## (110)-oriented gallium monoarsenide surface, 22.4 Å film
rSCAN results
remark: doubtful: it includes the strain energy of another functional's geometry
E_surf: 0.71 J/m^2
experiment: surface energy = 0.73 J/m² (single crystal, (110) face, indentation bend fracture)

## zinc-blende CdS (F-43m), P substituting for S, 1 in 16
GGA-PBEsol results
remark: doubtful
ΔE_sub: 2.50 eV

## Pt2Sn2S3Se5 (Pm, #6), 2D sheet, 1 layer
rVV10 results
formation enthalpy: -0.30 eV atom⁻¹

## silver aluminum ditelluride (Pm, #6), Pt incorporated on the Ag sublattice (Pt(Ag)) (site 2 of 4), 1 in 8
GGA-PBE results
density of states N(E) averaged over approximately EF ± 0.4 eV: 0.446 states/eV per atom